Compound & Case & Functional & Remark & Result \\
\hline
thermal ALD of MoSi2 on Si-terminated tetragonal MoSi2(112) using MoF5 and then Si3H8 & doses: 10 Pa for 2 s then 100 Pa for 10 s, with 5 s purges & a mean-field microkinetic model on r2SCAN+rVV10//rev-vdW-DF2 (worse than guessing on published processes) & this model missed its lab check; growth from the precursor alone may be false; saturation is unsure, as dense layers rebuild the surface; unlimited, CVD-like growth from an endless supply of gas, off the film's composition; the outcome rests on a by-product's vapour pressure, which is very unsure & net growth per cycle (GPC) of Mo at 200 °C 11 atoms/nm²; net growth per cycle (GPC) of Si at 200 °C 0.0081 atoms/nm² \\
thermal ALD of Mo on Mo(110) from Mo(C6H6)2, then H2O & doses: 10 Pa for 2 s then 100 Pa for 10 s, with 5 s purges & a mean-field microkinetic model on RPBE//rev-vdW-DF2 (worse than guessing on published processes) & this model missed its lab check; the model has no sink for the precursor's carbon, so any that stays limits growth; saturation is unsure, as dense layers rebuild the surface; self-limited growth, with solid Mo2C favoured; growth that counts as self-limited may still rise with the dose & net growth per cycle (GPC) of Mo at 200 °C 3.2 atoms/nm² \\
thermal ALD of Mo3Si on Si-terminated Mo3Si(110) from MoO2Cl2, then SiH2I2 & doses: 10 Pa for 2 s then 100 Pa for 10 s, with 5 s purges & a mean-field microkinetic model on optB88-vdW//rev-vdW-DF2 (worse than guessing on published processes) & this model missed its lab check; some by-products' volatility is assumed; saturation is unsure, as dense layers rebuild the surface; no growth of Mo3Si, with solid SiO2 favoured; that may be false, as this functional puts deposition too far uphill & net growth per cycle (GPC) of Mo at 200 °C 0.00 atoms/nm²; net growth per cycle (GPC) of Si at 200 °C 0.00 atoms/nm²; net growth per cycle (GPC) of Mo at 300 °C 0.00 atoms/nm²; net growth per cycle (GPC) of Si at 300 °C 0.00 atoms/nm²; net growth per cycle (GPC) of Mo at 400 °C 0.00 atoms/nm²; net growth per cycle (GPC) of Si at 400 °C 0.00 atoms/nm² \\